Calculated properties

## Ta2O5 (Cmmm)
DFT (PBE) results
energy relative to the Pmm2 structure: -43.19 meV/atom

## rhombohedral Pb₂ZrTiO₆ (PZT 50/50) (R3m, rhombohedral)
DFT (r2SCAN) results
remark: doubtful: it includes the strain energy of another functional's geometry
energy relative to the Pmm2 structure: 0.98 meV/atom